{"compound": "Ba3Al2Ge3", "space_group": "Pnma", "method": "DFT-r2SCAN", "total magnetic moment per atom [μB per atom]": 0.0}
{"compound": "SnCd2SiP4", "space_group": "I-4, #82", "method": "DFT-HSE06", "total magnetic moment per atom [μB per atom]": 0.0}